[r2SCAN+rVV10] OZn [F-43m, cubic], +2.25% biaxial strain in (001), no Poisson relaxation: strain energy E_s = 11.03 meV per atom, mean in-plane normal stress in the tension-positive convention = 6.379 GPa
[DFT-PBEsol] AsGaPSc [P3m1, trigonal]: crystal density = 3.777 g/cm3, average nearest-neighbor distance = 2.433 Å, unit-cell parameter a = 4.103 Å, lattice parameter c = 6.652 Å, ⟨d⟩ from the Sc site to its 4 NNs = 2.543 Å
[DFT-PBEsol] B3 BeS, uniaxial ε_[111] = +3%, ε_⊥ = 0: lowest optical phonon frequency at Γ (imaginary shown as negative) = 536.5 cm⁻¹
[DFT-r2SCAN] BN [F-43m, cubic], under biaxial strain of +3% in the (001) plane: strain energy E_s = 28.22 meV per atom, mean in-plane normal stress in the tension-positive convention = 24.88 GPa